Calculated properties

1. wurtzite AlAs (P63mc), (10-10) surface, against: CdTe: band alignment (HSE06, as a correction to r²SCAN+rVV10) barrier for electrons from CdTe by HSE06 at the most stable face 0.83 eV, barrier for holes from CdTe by HSE06 at the most stable face -0.01 eV, limiting barrier from CdTe by HSE06 -0.01 eV
2. Mg9Zn2O10(OH)F(0001) surface (R-3m, rhombohedral), against: CdTe: band alignment (HSE06, as a correction to r²SCAN+rVV10) barrier for electrons from CdTe by HSE06 at the most stable face 0.30 eV, barrier for holes from CdTe by HSE06 at the most stable face 2.51 eV, limiting barrier from CdTe by HSE06 0.30 eV
3. NaBiTiO4(100) surface (P2_1/c, monoclinic), against: CdTe: band alignment (HSE06, as a correction to r²SCAN+rVV10) barrier for electrons from CdTe by HSE06 at the most stable face 2.52 eV, barrier for holes from CdTe by HSE06 at the most stable face -0.15 eV, limiting barrier from CdTe by HSE06 -0.15 eV